Computed values

Formula, Space group, Functional, Result
tetragonal Li8SrCd4, I4/mmm, DFT-r2SCAN, principal component of the electric field gradient at the strontium site 2.53 ×10²¹ V/m²; η of the EFG at Sr 0.00; Sr quadrupolar coupling magnitude 18.7 MHz; max. NQR freq. (Sr) 3.11 MHz; principal component of the electric field gradient at the cadmium site -3.77 ×10²¹ V/m²; η of the EFG at Cd 0.22
Rb2Mo9S11, R-3c, DFT-r2SCAN, density of states at the Fermi level 0.46 per eV per atom